Simulation summary

compound & space group & system & theory & calculated band gap [eV] \\
\hline
MgLaCuZn & F-43m & cell parameters taken from MgScCuZn & N12-SX & 0.00 \\
AlSiP & R3m & +2.25% biaxial strain in the (11-20) plane, other dimensions held & PBEsol0 & 2.29 \\